compound  symmetry  method  energy given off on taking up N2 [eV per molecule]  mass that the first step takes up as N2 [%]
NbTc2  I4/mmm  r2SCAN  3.69  4.9
Sr3ZnSn3  Imm2  r2SCAN  0.61  2.7
tetragonal Zr2Ir3Pt3 intermetallic  P4mm  r2SCAN  1.51  1.4
YGePo  P-3m1  r2SCAN  3.71  1.3